Within HSE06 without dispersion (on r²SCAN+rVV10's structures), monoclinic BiS2 [#12] (scheme: MBD-FI, parts: layers) is found to have a HSE06 exfoliation energy without dispersion correction of 5.5 meV/Å².